Simulation summary

ZrHfCSe (R3m, no. 160) by SevenNet-0 (machine-learned potential) -> stiffness matrix element C44 63.32 GPa, isotropic Poisson ratio (VRH) 0.287, aggregate compressional wave velocity VP 5.129 km s⁻¹, speed of sound (shear waves, polycrystal) 2.805 km s⁻¹, Debye temperature ΘD from the average sound velocity 366.6 K
Ga₄TiBa (P6/mmm, no. 191) by PET-OMat-S (machine-learned potential) -> average volume per atom 22 Å^3/atom
Zr₃GeO₈ (Pmmm, no. 47), uniaxially strained by +2% along [010] by HSE06@PBE -> computed minimum direct energy gap 3.027 eV
SiGeP₂O (P2₁, no. 4) by PBEsol -> electron effective mass 0.36 m0